DFT results

crystal  space group  system  theory  remark  formation energy [eV]
Al$_{3}$B$_{2}$Ru$_{4}$  P4/mmm, #123  neutral B vacancy (VB), 36-atom simulation cell, with respect to the elemental phases  DFT (PBEsol)  -  1.76
Al$_{6}$Cu$_{2}$IrRu$_{3}$  P4/mmm, #123  neutral Al vacancy (VAl) (next to 6 Al, 4 Cu and 4 Ir), 48-atom simulation cell, with respect to the elemental phases  DFT (r2SCAN)  -  1.69
Mg$_{2}$Pt$_{3}$Sc$_{2}$  R$\bar{3}$m, #166  neutral Sc-on-Pt antisite defect (ScPt) (14-fold site), 49-atom simulation cell, with respect to the elemental phases  DFT (r2SCAN)  doubtful  2.02
As$_{2}$GaIn$_{2}$P  Pm, #6  neutral In-on-Ga antisite defect (InGa) (next to 3 As and 1 P), 24-atom simulation cell, with respect to the elemental phases  DFT (LDA)  doubtful: it includes the strain energy of another functional's geometry  0.01
Cl$_{6}$GeTlV  P312, #149  neutral H interstitial defect (H$_\text{i}$), 27-atom simulation cell, with respect to the elemental phases  DFT (r2SCAN)  -  0.59
Al$_{2}$Ga$_{5}$N$_{8}$Sc  Cm, #8  neutral N vacancy (VN) (site 4 of 8), 32-atom simulation cell, with respect to the elemental phases  SCAN  doubtful: it includes the strain energy of another functional's geometry  5.00
As$_{3}$Nb$_{4}$P$_{3}$Ta$_{2}$  Imm2, #44  neutral Ta vacancy (VTa) (next to 2 As and 4 P), 48-atom simulation cell, with respect to the elemental phases  mBEEF  doubtful: it includes the strain energy of another functional's geometry  3.85
Ni$_{9}$SbZn$_{2}$  P4/mmm, #123  neutral Ni vacancy (VNi) (site 2 of 4), 48-atom simulation cell, with respect to the elemental phases  DFT (r2SCAN)  -  1.45
Cr$_{3}$GaSe$_{8}$Zn$_{2}$  R$\bar{3}$m, #166  neutral Se vacancy (VSe) (next to 2 Cr, 1 Ga and 1 Zn), 28-atom simulation cell, with respect to the elemental phases  TM  not the ground state; doubtful: it includes the strain energy of another functional's geometry  3.23
MgCdO2  I-42d  neutral Mg vacancy, 32-atom cell, from the pure elements  SCAN  doubtful: it includes the strain energy of another functional's geometry  9.21
S$_{2}$SeTe$_{2}$Zn$_{5}$  R3m, #160  neutral Te vacancy (VTe) (site 2 of 2), 40-atom simulation cell, with respect to the elemental phases  r2SCAN+SOC  doubtful: it includes the strain energy of another functional's geometry  3.05
LuO$_{6}$Sc$_{2}$Y  R3, #146  neutral Lu vacancy (VLu), 40-atom simulation cell, with respect to the elemental phases  DFT (PBEsol)  -  13.37
CdMgS$_{6}$Zn$_{4}$  R3m, #160  neutral Cd vacancy (VCd), 48-atom simulation cell, with respect to the elemental phases  PET-OMAD-S (machine-learned potential)  -  3.15
SrB2PbO6  R-3  neutral Sr vacancy, 40-atom cell, from the pure elements  hybrid DFT (HSE06)  doubtful: it includes the strain energy of another functional's geometry  12.34
La$_{6}$PtSe$_{5}$  C2/m, #12  neutral O interstitial defect (O$_\text{i}$), 36-atom simulation cell, with respect to the elemental phases  DFT (PBEsol)  -  -3.97
Al$_{2}$CLaMn$_{2}$  P4/mmm, #123  neutral Mn vacancy (VMn), 24-atom simulation cell, with respect to the elemental phases  DFT (r2SCAN)  doubtful: the cell may not be fully relaxed  1.55
Ge$_{3}$PS$_{4}$Y$_{8}$  R$\bar{3}$m, #166  neutral Y self-interstitial (Y$_\text{i}$), 32-atom simulation cell, with respect to the elemental phases  optB88-vdW  doubtful: it includes the strain energy of another functional's geometry  4.02
Pd$_{4}$V$_{3}$  P6/mmm, #191  neutral vanadium vacancy (Vac$_\text{V}$), palladium-rich, 28 atoms/cell  SevenNet-0 (machine-learned potential)  -  0.41
Ge$_{5}$Si$_{6}$Sn  P$\bar{4}$m2, #115  neutral H interstitial defect (H$_\text{i}$), 24-atom simulation cell, with respect to the elemental phases  DFT (r2SCAN)  -  1.59
Ga2Al3N5  C2/m  neutral O interstitial, 40-atom cell, from the pure elements  rSCAN  doubtful: it includes the strain energy of another functional's geometry  1.60
AgGa$_{9}$Y$_{2}$  P4/mmm, #123  neutral Ga vacancy (VGa) (site 3 of 4), 24-atom simulation cell, with respect to the elemental phases  DFT (PBEsol)  -  0.94
PdSe$_{4}$Sn  -  neutral Se-on-Sn antisite defect (SeSn) in a sheet, 36-atom simulation cell, with respect to the elemental phases  r2SCAN+D3(BJ)-ATM+SOC  doubtful: it includes the strain energy of another functional's geometry  2.01
AuLa$_{2}$Sb$_{4}$  P$\bar{4}$m2, #115  neutral Sb-on-Au antisite defect (SbAu), 28-atom simulation cell, with respect to the elemental phases  PET-OMat-S (machine-learned potential)  -  1.19
NbW3S3Se5  Cm  neutral W vacancy (site 2 of 3), 24-atom cell, from the pure elements  vdW-DF-cx  doubtful: it includes the strain energy of another functional's geometry  3.76